DFT results

Calculations on triclinic C9H8MnO8 (#2) with r2SCAN+rVV10 yield a nearest-neighbour H–O distance of 0.99 Å, a nearest-neighbour H–C distance of 1.08 Å, a nearest-neighbour C–O distance of 1.24 Å, a shortest C–C bond length of 1.38 Å and a nearest-neighbour Mn–O distance of 2.08 Å.
Calculations on hexagonal Ga5CoZr3 (#189) with DFT-r2SCAN yield a nearest-neighbour Co–Ga distance of 2.54 Å, a shortest Ga–Ga bond length of 2.57 Å and a nearest-neighbour Zr–Co distance of 2.62 Å.
Calculations on monoclinic SrBa3 (#10) with DFT-r2SCAN yield a shortest Ba–Ba bond length of 4.27 Å, a nearest-neighbour Ba–Sr distance of 4.33 Å and a shortest Sr–Sr bond length of 4.34 Å.
With r2SCAN+rVV10, we obtain for monoclinic AgSbSe3 (#12) a shortest Se–Se bond length of 2.32 Å, a nearest-neighbour Ag–Se distance of 2.64 Å and a nearest-neighbour Sb–Se distance of 2.73 Å.
With r2SCAN+U, we obtain for orthorhombic Mn2LaSrO6 (#44) a nearest-neighbour Mn–O distance of 1.93 Å, a nearest-neighbour La–O distance of 2.47 Å and a nearest-neighbour Sr–O distance of 2.52 Å.
With DFT-r2SCAN, we obtain for Pd5Ga2Sn (I4/mcm) a nearest-neighbour Pd–Ga distance of 2.53 Å and a nearest-neighbour Pd–Sn distance of 2.71 Å.
With r2SCAN+U+rVV10, we obtain for rhombohedral MnRb3Cs3Cl8 (#166) a nearest-neighbour Mn–Cl distance of 2.60 Å, a nearest-neighbour Rb–Cl distance of 3.21 Å and a nearest-neighbour Cs–Cl distance of 3.38 Å.
Calculations on LaVAs3 (Pbcm) with DFT-r2SCAN yield a nearest-neighbour V–As distance of 2.51 Å, a shortest As–As bond length of 2.84 Å and a nearest-neighbour La–As distance of 3.14 Å.
With DFT-r2SCAN, we obtain for monoclinic Ga4In2Ca3 (#12) a shortest Ga–Ga bond length of 2.56 Å, a nearest-neighbour In–Ga distance of 2.70 Å and a nearest-neighbour Ca–Ga distance of 3.02 Å.
Calculations on Cs4PaU3S12 (Im-3m) with r2SCAN+rVV10 yield a nearest-neighbour U–S distance of 2.61 Å, a nearest-neighbour Pa–S distance of 2.63 Å and a nearest-neighbour Cs–S distance of 3.70 Å.
Calculations on Li7SbO6 (P1) with DFT-r2SCAN yield a nearest-neighbour Li–O distance of 1.82 Å and a nearest-neighbour Sb–O distance of 1.99 Å.
With r2SCAN+rVV10, we obtain for triclinic C10H8Cl2F4Hg2O2 (#2) a nearest-neighbour H–C distance of 1.09 Å, a nearest-neighbour C–O distance of 1.23 Å, a nearest-neighbour C–F distance of 1.33 Å, a shortest C–C bond length of 1.38 Å, a nearest-neighbour Hg–C distance of 2.06 Å and a nearest-neighbour Hg–Cl distance of 2.33 Å.
Calculations on cubic TbPo (#225) with r2SCAN+rVV10 yield a nearest-neighbour Tb–Po distance of 3.15 Å.
With DFT-r2SCAN, we obtain for monoclinic ZnPdSr3 (#11) a nearest-neighbour Pd–Zn distance of 2.56 Å and a nearest-neighbour Sr–Pd distance of 3.10 Å.
With DFT-r2SCAN, we obtain for monoclinic Au6TiHf (#12) a shortest Au–Au bond length of 2.85 Å, a nearest-neighbour Ti–Au distance of 2.85 Å and a nearest-neighbour Hf–Au distance of 2.89 Å.
Calculations on monoclinic OsBa2OF6 (#9) with DFT-r2SCAN yield a nearest-neighbour Os–O distance of 1.85 Å, a nearest-neighbour Os–F distance of 2.00 Å and a nearest-neighbour Ba–F distance of 2.61 Å.
With DFT-r2SCAN, we obtain for orthorhombic YLi5S4 (#71) a nearest-neighbour Li–S distance of 2.42 Å and a nearest-neighbour Y–S distance of 2.70 Å.
With DFT-r2SCAN, we obtain for monoclinic CrLa2C2 (#12) a nearest-neighbour Cr–C distance of 1.83 Å and a nearest-neighbour La–C distance of 2.54 Å.
Calculations on tetragonal In4ZrY3 (#123) with DFT-r2SCAN yield a shortest In–In bond length of 3.10 Å, a nearest-neighbour Zr–In distance of 3.10 Å and a nearest-neighbour Y–In distance of 3.24 Å.
Calculations on LaEuPd2 (Amm2) with DFT-r2SCAN yield a shortest Pd–Pd bond length of 2.92 Å, a nearest-neighbour Eu–Pd distance of 3.08 Å and a nearest-neighbour La–Pd distance of 3.08 Å.
With r2SCAN+rVV10, we obtain for SrAcAgSe3 (P21/m) a nearest-neighbour Ag–Se distance of 2.70 Å, a nearest-neighbour Ac–Se distance of 3.07 Å and a nearest-neighbour Sr–Se distance of 3.19 Å.
With DFT-r2SCAN, we obtain for monoclinic IrCoTi2As2 (#6) a nearest-neighbour Co–As distance of 2.39 Å, a nearest-neighbour Ti–Co distance of 2.39 Å and a nearest-neighbour Ti–Ir distance of 2.51 Å.
With r2SCAN+rVV10, we obtain for cubic Bi2Ba6ON (#225) a nearest-neighbour Ba–N distance of 2.71 Å, a nearest-neighbour Ba–O distance of 2.75 Å and a nearest-neighbour Ba–Bi distance of 3.86 Å.
With DFT-r2SCAN, we obtain for orthorhombic Ga2Mg2Ba3 (#57) a nearest-neighbour Mg–Ga distance of 2.83 Å and a nearest-neighbour Ba–Ga distance of 3.34 Å.